{"compound": "rutile TiO₂ supercell (24 formula units) containing 1 oxygen vacancy and 2 In substituting for Ti", "system": "lowest arrangement found, stress-free, space group P1, the ideal rutile cell's axes a ≤ b", "method": "r²SCAN+rVV10", "remark": "this method missed its lab check; the rutile cell can't hold a distortion that may lower it; the cell is polar, so this may be a frozen ferroelectric's response; undoped rutile TiO2 comes out much too soft", "soft-mode frequency ω_s in the a direction [cm^-1]": 34, "b-axis soft-mode frequency [cm^-1]": 34, "soft phonon frequency for polarization along c [cm^-1]": 59, "Δε_soft/ε_ion along a": 0.56, "soft-mode share of the b-axis lattice permittivity": 0.53, "Δε_soft/ε_ion along c": 0.27}
{"compound": "rutile TiO₂ with 1 Bi_Ti and 1 H_i per 16-f.u. cell", "system": "lowest arrangement found, stress-free, space group P1, the ideal rutile cell's axes a ≤ b", "method": "GGA-PBEsol", "remark": "the same calculation in r2SCAN+rVV10 missed its lab check; the rutile cell can't hold a distortion that may lower it; functionals disagree on how polar it is; the cell is polar, so this may be a frozen ferroelectric's response; undoped rutile TiO2 comes out much too soft", "soft-mode frequency ω_s in the a direction [cm^-1]": 34, "b-axis soft-mode frequency [cm^-1]": 34, "soft phonon frequency for polarization along c [cm^-1]": 34, "Δε_soft/ε_ion along a": 0.16, "soft-mode share of the b-axis lattice permittivity": 0.31, "Δε_soft/ε_ion along c": 0.15}
{"compound": "perovskite (SrZrO₃)_8 cell with Zn occupying 1 and Nb occupying 2 of the Zr positions", "system": "lowest arrangement found, stress-free, space group P-1, pseudocubic axes a ≤ b ≤ c", "method": "r²SCAN+rVV10", "remark": "this method missed its lab check", "soft-mode frequency ω_s in the a direction [cm^-1]": 192, "b-axis soft-mode frequency [cm^-1]": 85, "soft phonon frequency for polarization along c [cm^-1]": 174, "Δε_soft/ε_ion along a": 0.08, "soft-mode share of the b-axis lattice permittivity": 0.10, "Δε_soft/ε_ion along c": 0.17}
{"compound": "perovskite superlattice with CaTiO₃ and CaZrO₃ layered parallel to the (111) plane", "system": "2 and 2 cation planes in turn, stress-free, space group Pc, pseudocubic axes a ≤ b ≤ c", "method": "LDA", "remark": "the same calculation in r2SCAN+rVV10 missed its lab check", "soft-mode frequency ω_s in the a direction [cm^-1]": 99, "b-axis soft-mode frequency [cm^-1]": 129, "soft phonon frequency for polarization along c [cm^-1]": 129, "Δε_soft/ε_ion along a": 0.24, "soft-mode share of the b-axis lattice permittivity": 0.15, "Δε_soft/ε_ion along c": 0.15}
{"compound": "superlattice of alternating (001) layers of anatase TiO₂ and ZrO₂", "system": "5 and 1 cation planes in turn, stress-free, space group C2, the ideal anatase cell's axes a ≤ b", "method": "GGA-PBEsol", "remark": "the same calculation in r2SCAN+rVV10 missed its lab check; functionals disagree on whether it's polar; the cell is polar, so this may be a frozen ferroelectric's response", "soft-mode frequency ω_s in the a direction [cm^-1]": 216, "b-axis soft-mode frequency [cm^-1]": 216, "soft phonon frequency for polarization along c [cm^-1]": 339, "Δε_soft/ε_ion along a": 0.27, "soft-mode share of the b-axis lattice permittivity": 0.27, "Δε_soft/ε_ion along c": 0.36}
{"compound": "perovskite superlattice with SrTiO₃ and CaTiO₃ layered parallel to the (110) plane", "system": "3 and 1 cation planes in turn, stress-free, space group Pnc2, pseudocubic axes a ≤ b", "method": "LDA", "remark": "the same calculation in r2SCAN+rVV10 missed its lab check; the cell is polar, so this may be a frozen ferroelectric's response; omits the quantum motion that keeps real SrTiO3 non-polar", "soft-mode frequency ω_s in the a direction [cm^-1]": 76, "b-axis soft-mode frequency [cm^-1]": 76, "soft phonon frequency for polarization along c [cm^-1]": 73, "Δε_soft/ε_ion along a": 0.32, "soft-mode share of the b-axis lattice permittivity": 0.32, "Δε_soft/ε_ion along c": 0.46}
{"compound": "16-formula-unit rock-salt MgO supercell with 1 Ti_Mg and 1 V_Mg", "system": "lowest arrangement found, stress-free, space group I4/mmm, pseudocubic axes a ≤ b ≤ c", "method": "LDA", "remark": "the same calculation in r2SCAN+rVV10 missed its lab check", "soft-mode frequency ω_s in the a direction [cm^-1]": 243, "b-axis soft-mode frequency [cm^-1]": 243, "soft phonon frequency for polarization along c [cm^-1]": 330, "Δε_soft/ε_ion along a": 0.19, "soft-mode share of the b-axis lattice permittivity": 0.19, "Δε_soft/ε_ion along c": 0.32}